According to WC, LaAu₄Ga₃ (P4/mmm) (remark: doubtful: it includes the strain energy of another functional's geometry) has a heat of formation of -0.45 eV/atom.
According to MACE-MPA-0 (machine-learned potential), Pb₃ZnSSe₃ (Cm) has a heat of formation of -0.53 eV/atom.
According to HSE06, Au₁₂In₃Sn (P4/mmm) has a heat of formation of -0.10 eV/atom.
At the MACE-MPA-0 (machine-learned potential) level, Ta₈In (I4/mmm) shows a heat of formation of 0.03 eV/atom.
According to PET-OMat-S (machine-learned potential), Sc4AgGa2In (R-3m) has a heat of formation of -0.47 eV/atom.
According to PET-OMat-S (machine-learned potential), HfZr₄In (P4/mmm) has a heat of formation of -0.08 eV/atom.
According to HSE06, AuIF₆ (R3̄) (remark: doubtful: it includes the strain energy of another functional's geometry) has a heat of formation of -1.17 eV/atom.
At the vdW-DF3-opt2 level, wurtzite mercury sulfide (remark: doubtful: it includes the strain energy of another functional's geometry) shows a heat of formation of -0.20 eV/atom. As measured, HgS (phase not stated) has a formation enthalpy of -58.2 kJ/mol (298 K).